Task: estimate the DFT-r2SCAN result for FePt₂Be (space group P4/mmm, no. 123).
Answer: V/N 12.6 Å3/atom

Q: What does DFT (LDA) give for Zr₂IrAu₂Zn (space group Amm2, no. 38)?
A: The K0 is 178 GPa.

Q: What does r2SCANh give for LiBa₈Al₁₂AsO₂₄ (space group P-43m, no. 215)?
A: The total magnetic moment per atom is 0.00 μB per atom.

Q: What does the RPA on parting layers (on PBEsol's orbitals, with r2SCAN+rVV10's spacing and relaxation) give for SrBiO2Cl (space group I4mm)?
A: The exfoliation energy in the random phase approximation is 33.4 meV/Å².